Simulation summary

amorphous InGaZnO4 (cooled at 3 K/ps), Zn atom (neighbours O at 1.90, 1.90, 2.04 and 2.13 Å; nearest metal Ga at 2.91 Å), defect-free, quenched sample 5 / DFT (r2SCAN) (remark: not checked against measurements; a learned potential made the glass) / Zn 1s binding energy shift without final-state effects, relative to the Zn average in the defect-free film 0.09 eV
amorphous mixed oxide of indium, gallium and zinc in the atomic proportions 1:1:4, Zn atom (bonded to 4 O; 2.84 Å from the defect) at an O vacancy (charge 0; the missing O was bonded to 1 Ga and 3 Zn; nearest metals Zn at 1.5 Å, Ga at 1.6 Å, Zn at 2.2 Å, Zn at 2.6 Å and Zn at 2.8 Å) / DFT (r2SCAN) (remark: not checked against measurements; a learned potential made the glass; includes a lasting rearrangement of the glass; with the core hole its sign may differ) / Zn 1s binding energy shift without final-state effects, relative to the Zn average in the defect-free film 0.69 eV / initial-state Zn 1s core-level binding energy shift relative to the same atom in the defect-free structure 0.27 eV